First-principles data

We ran transition-state theory on optB88-vdW//r2SCAN+rVV10 on the reaction HfCp(OMe)3 → Hf(OMe)3* + C5H5* (HfCp(OMe)3 = (cyclopentadienyl)trimethoxohafnium) on pristine Mo(110) (A = 1.12 nm², P = 10 Pa) (remark: r2SCAN+rVV10 missed its lab check on sticking probabilities; crowded by its periodic images; from a constrained structure, not a true saddle; the product can fall back, so it assumes a further step that takes 1 s; with estimated vibrations) and found that its log10 of the net rate per site in s⁻¹, ignoring competing reactions (150 °C) is 2.1, its log10 of the net rate per site in s⁻¹, ignoring competing reactions (250 °C) is 2.7, its log10 of the net rate per site in s⁻¹, ignoring competing reactions (350 °C) is 2.2 and its log10 of the net rate per site in s⁻¹, ignoring competing reactions (450 °C) is 1.8.
We ran DFT (r2SCAN) on the 11 O atoms (those within 4 Å of the defect) at an O vacancy (charge 0; the missing O was bonded to 2 Ga and 1 Zn; nearest metals Zn at 1.6 Å, Ga at 1.6 Å, Ga at 2.7 Å, Zn at 3.7 Å and Ga at 3.7 Å) in amorphous Ga-Zn oxide (Ga:Zn = 1:1) (remark: not checked against measurements; a learned potential made the glass) and found that its mean initial-state O 1s binding-energy shift (relative to the same atoms without the defect) is -0.05 eV.
When an anatase TiO$_{2}$ supercell of 16 formula units with 1 Al substituting for Ti and 1 Cl for O (relaxed to zero stress, lowest-energy configuration sampled, SG P1, axes as in ideal anatase, a ≤ b) is calculated with DFT (LDA) (remark: the same calculation in r2SCAN+rVV10 missed its lab check; the cell is polar, so this may be a frozen ferroelectric's response), the soft-mode frequency along a is 267 cm-1, the soft-mode frequency along b is 63 cm-1, the soft-mode frequency along c is 343 cm-1, the soft-mode share of the ionic permittivity along a is 0.21, the soft-mode share of the ionic permittivity along b is 0.18 and the soft-mode share of the ionic permittivity along c is 0.13.
We ran transition-state theory on optB88-vdW//r2SCAN+rVV10 on the reaction N-H* + HfCp2Cl2 → N-Hf(C5H5)2Cl* + HCl (HfCp2Cl2 = dichlorobis(cyclopentadienyl)hafnium) at a full inhibitor layer of acetic acid (bound by AcOH + NH2* → C2H3O2* + NH3; 4.3 per nm²) on amorphous Si3N4 with 4.3 NH2 and 4.3 NH per nm² (1.16 nm² cell, gas at 10 Pa) (remark: not checked against measurements; a higher saddle may lie on the way; a spectator ligand has slipped on or left its metal; its edge-sharing tetrahedra may be unusually reactive; one patch of a glass that a learned potential made; the slab has a lower form; with estimated vibrations) and found that its log10 of the net rate per site in s⁻¹, ignoring competing reactions (150 °C) is -33.0, its log10 of the net rate per site in s⁻¹, ignoring competing reactions (250 °C) is -27.1 and its log10 of the net rate per site in s⁻¹, ignoring competing reactions (350 °C) is -23.2.
When an individual Au atom on the (110) surface of W is calculated with r2SCAN+rVV10, the distance to the nearest W atom (at its lowest site) is 2.68 Å, the height above the clean surface's outermost atom (at its lowest site) is 2.10 Å, the Bader charge (at its lowest site) is -0.55 e and the magnitude of its Hirshfeld spin moment (at its lowest site) is 0.00 μB.
When a Si dangling bond (backed by three Si, a centre of the Pb family) near the interface of SiO2 on Si(110) (0.9 Å into the Si from interface 1, total charge 0, reaction: Si• + H2O → Si-OH + H) is calculated with HISS (remark: one path at one site in one model; the bonds that change differ from those named; the released atom ends up bonded, not free; not checked against measurements), the reverse barrier is 1.10 eV.
We ran rev-vdW-DF2 on Al(Me-amd)Cl$_{2}$* on mixed Al/Sc-terminated Al$_{3}$Sc(111) (Me-amd: N,N'-dimethylacetamidinate) (remark: a pose with a barely broken bond is lower; some starts fell apart, so it may be short-lived) and found that its C-C bond length within the adsorbate is 1.50 Å and its longest Al-Cl bond length within the adsorbate is 2.29 Å.
When a Sn-on-Hf substitution in monoclinic hafnia (total spin moment of 1 μB in the +1 charge state and 0 μB in the 0 charge state) is calculated with hybrid DFT (HSE06) (remark: from an extrapolated curve; such values missed their lab check), the relaxation energy (charge +1, from the geometry of charge 0) is 0.90 eV and the Huang Rhys factor (charge +1, from the geometry of charge 0) is 28.
When the reaction Si-F + HBr → Si-Br + HF of one molecule with one Si-F bond in fluorosilicate glass (SiOF) with 7% F (modelled as Si36F8O68) (at one 1.59 Å bond picked for a low transition state, with the attacked Si bonded to 1 F and 3 O, and the leaving F to 1 Si) is calculated with transition-state theory on r2SCAN+rVV10 (remark: not checked against measurements; the glass is a bond-switching model; no tunnelling or back reaction), the log10 of the prefactor in s⁻¹ (including the zero-point term, 900 °C) is 11.8.
We ran DFT (r2SCAN) on hexagonal ruthenium metal [P6$_{3}$/mmc, hexagonal] (under uniaxial tension along [0001], all other stress components relaxed) (remark: past the first instability in r2SCAN) and found that its shortest Ru-Ru distance (among the unstrained crystal's neighbours, at the highest stress) is 2.63 Å and its longest Ru-Ru distance (among the unstrained crystal's neighbours, at the highest stress) is 2.93 Å.
When an As-on-Si substitution adjacent to a P-on-Si substitution in low quartz (silicon dioxide) (charge -1, spin 1/2, about C1 symmetry, nucleus: O with 1 Si at 1.59 Å and 1 As at 1.82 Å, 1.82 Å from the atom with the most spin) is calculated with DD-PBE0 on HSE06 geometries (remark: this charge is never the stable one), the isotropic ¹⁷O hyperfine coupling a is -10.3 MHz, the axial ¹⁷O hyperfine coupling b (A∥ = a + 2b) is -6.60 MHz, the quadrupole coupling eQVzz/h of ¹⁷O is -6.93 MHz and the net spin on the atom (in its Voronoi cell) is 0.047 electrons.
We ran optB86b-vdW on r2SCAN geometries on W migration by the vacancy mechanism in CuAl2 [I4/mcm] (on Al's site, paired with a vacancy of Al) (remark: the same calculation in r2SCAN missed its lab check) and found that its activation energy of diffusion at a fixed vacancy concentration is 0.88 eV.